- rhombohedral Ba1 La1 N1 O1 (11-20) surface (space group R3m), slab thickness = 7.5 Å: PBEsol ionization energy 2.19 eV
- orthorhombic Pd2 Si2 Zr1 (010) surface (space group Cmc21), slab thickness = 11.2 Å: PET-OMAD-S (machine-learned potential) surface energy 1.93 J/m2
- tetragonal Ir2 Rh1 (space group P4/mmm), neutral Ir monovacancy (VIr) (next to 12 Ir), cell size N_atoms = 54: r2SCAN mean outward shift of the defect site's first shell of neighbours -0.045 Å, largest shift of a host atom 0.057 Å
- RuIrPd (space group P3m1): PBEsol (remark: without LO-TO splitting) top optical phonon 255 cm-1